Computed values

| Compound | Symmetry | Method | Result |
|---|---|---|---|
| ZnBe2Te3 | Cc | r2SCAN+rVV10 | volumetric mass density 5.34 g cm⁻³; E$_{compound}$ − E$_{competing}$ phases 9 meV atom⁻¹; cohesive energy 3.30 eV/atom |
| intermetallic Ca$_{3}$ZnAl | Cmcm | vdW-DF-cx | volumetric mass density 2.55 g cm⁻³; E$_{compound}$ − E$_{competing}$ phases 24 meV atom⁻¹; density of states at the Fermi level 0.61 per eV per atom |